First-principles data

Compound, System, Method, Remark, Reaction enthalpy at 298 K [eV]
reaction MoH2Cp2(g) + 20 N2O(g) → Mo(s) + 10 CO2(g) + 6 H2(g) + 20 N2(g), -, ωB97M-V with measured sublimation enthalpies, this method missed its lab check, -61.39
reaction Rh(Me-amd)(CO)2(g) + NH3(g) → Rh(s) + 3 HCN(g) + 2 CO(g) + 5/2 H2(g) + CH4(g), "Me-amd: N,N'-dimethylacetamidinate", ωB97M-V with measured sublimation enthalpies, this method missed its lab check, 3.74
reaction Ru(cod)(CO)3(g) + 2 CH3CH(CH3)OH(g) → Ru(s) + 2 CH3C(CH2)OH(g) + 4 C2H4(g) + 3 CO(g), "cod: 1,5-cyclooctadiene", ωB97M-V with measured sublimation enthalpies, this method missed its lab check, 4.36